DFT results

Compound & System & Method & Remark & Arrhenius desorption activation energy of the intact molecule at 250 °C [eV] & log10 of the rate coefficient for molecular desorption in s⁻¹ at 150 °C & log10 of the rate coefficient for molecular desorption in s⁻¹ at 250 °C & log10 of the rate coefficient for molecular desorption in s⁻¹ at 350 °C & log10 of the rate coefficient for molecular desorption in s⁻¹ at 450 °C \\
\hline
OH-terminated amorphous SiO$_{2}$ (4.1 OH nm⁻²) & (cyclopentadienyl)tris(dimethylamido)zirconium adsorbed, 1.45 nm² of surface per supercell & transition-state theory on ωB97M-V//r²SCAN+rVV10 & not checked against measurements; one patch of a glass that a learned potential made; the slab has a lower form & 1.23 & 6.8 & 9.6 & 11.5 & 12.8 \\